Calculated properties

formula & symmetry & method & result \\
\hline
ScRhGa$_{3}$ & Pm$\bar{3}$m, #221 & DFT-r2SCAN & elastic constant (C11) 177 GPa; elastic constant (C12) 99.3 GPa; elastic constant (C44) 73.7 GPa \\
BaSrCaSeO$_{6}$ & F$\bar{4}$3m, #216 & DFT-r2SCAN & elastic constant (C11) 246 GPa; elastic constant (C12) 67.0 GPa; elastic constant (C44) 60.1 GPa \\
SrZn$_{3}$Sb$_{3}$ & R$\bar{3}$, #148 & r2SCAN+rVV10 & elastic constant (C11) 67.5 GPa; elastic constant (C12) 31.8 GPa; elastic constant (C13) 24.9 GPa; elastic constant (C33) 48.7 GPa; elastic constant (C44) 12.8 GPa; elastic constant (C14) 0.9 GPa \\
VWFe$_{2}$ & P4/mmm, #123 & DFT-r2SCAN & elastic constant (C11) 289 GPa; elastic constant (C12) 109 GPa; elastic constant (C13) 135 GPa; elastic constant (C33) 282 GPa; elastic constant (C44) 101 GPa; elastic constant (C66) 84.8 GPa \\
Cr(PO$_{4}$)F & P$\bar{1}$, #2 & r2SCAN+U & elastic constant (C24) 17.2 GPa; elastic constant (C25) -7.7 GPa; elastic constant (C26) 15.0 GPa; elastic constant (C34) -5.4 GPa; elastic constant (C35) -23.7 GPa; elastic constant (C36) 9.9 GPa \\
Zr3Ir2PdIn2Al & Amm2 & DFT-r2SCAN & elastic constant (C44) 69.5 GPa; elastic constant (C55) 88.9 GPa; elastic constant (C66) 86.7 GPa \\
Ag9Al2Sn & P4/mmm & DFT-r2SCAN & elastic constant (C11) 117 GPa; elastic constant (C12) 94.6 GPa; elastic constant (C13) 88.9 GPa; elastic constant (C33) 115 GPa; elastic constant (C44) 40.5 GPa; elastic constant (C66) 48.6 GPa \\
Sc$_{3}$Ni$_{4}$Ge$_{2}$Si$_{2}$ & Immm, #71 & DFT-r2SCAN & elastic constant (C11) 261 GPa; elastic constant (C12) 90.1 GPa; elastic constant (C13) 81.4 GPa; elastic constant (C22) 288 GPa; elastic constant (C23) 65.2 GPa; elastic constant (C33) 281 GPa \\
AgTeO$_{4}$ & Cccm, #66 & DFT-r2SCAN & elastic constant (C11) 81.3 GPa; elastic constant (C12) 59.4 GPa; elastic constant (C13) 41.5 GPa; elastic constant (C22) 136 GPa; elastic constant (C23) 65.3 GPa; elastic constant (C33) 311 GPa \\
PtSnO$_{4}$ & I4$_{1}$md, #109 & DFT-r2SCAN & elastic constant (C11) 455 GPa; elastic constant (C12) 28.6 GPa; elastic constant (C13) 159 GPa; elastic constant (C33) 474 GPa; elastic constant (C44) 102 GPa; elastic constant (C66) 18.8 GPa \\
RuAgZn & P4/nmm, #129 & DFT-r2SCAN & elastic constant (C11) 294 GPa; elastic constant (C12) 69.1 GPa; elastic constant (C13) 114 GPa; elastic constant (C33) 168 GPa; elastic constant (C44) 67.2 GPa; elastic constant (C66) 64.1 GPa \\
ThOS & P4/nmm & DFT-r2SCAN & elastic constant (C11) 245 GPa; elastic constant (C12) 96.4 GPa; elastic constant (C13) 105 GPa; elastic constant (C33) 193 GPa; elastic constant (C44) 68.5 GPa; elastic constant (C66) 84.5 GPa \\